DFT results

- ScWB2 (space group Amm2): r2SCAN+D3(BJ) V/N 11 A^3/atom